Computed values

PBEsol, Reuss's bound at 300 K predicts that AcPrI<sub>6</sub> (P-6, No. 174) has a Reuss lower bound on the bulk modulus at T = 300 K from GGA-PBEsol of 21 GPa.
PBEsol, Reuss's bound at 300 K gives GdCrB4 (Cmmm) a Reuss lower bound on the bulk modulus at T = 300 K from GGA-PBEsol of 207.8 GPa.
PBEsol, Reuss's bound at 300 K gives ordered CuBSe<sub>0.5</sub>S<sub>1.5</sub> (C2, No. 5) a Reuss lower bound on the bulk modulus at T = 300 K from GGA-PBEsol of 116 GPa.
PBEsol, Reuss's bound at 300 K gives BiIn<sub>5</sub>AuAg<sub>2</sub> (I-4m2, No. 119) a Reuss lower bound on the bulk modulus at T = 300 K from GGA-PBEsol of 57.5 GPa.